Computed values

* Pb₂Ge₈SeS₃Te₆ [Cm]: PET-OMAD-S (machine-learned potential) ΔHf -0.20 eV atom⁻¹
* In2Ga2As3Sb [Cm]: PBEsol ΔHf -0.15 eV atom⁻¹
* TiHf₂NbC₄ [R3m]: r2SCAN ΔHf -1.00 eV atom⁻¹
* Ag4Cd2Ge2SeSTe6 [Pm]: MS1 (remark: doubtful: it includes the strain energy of another functional's geometry) ΔHf -0.19 eV atom⁻¹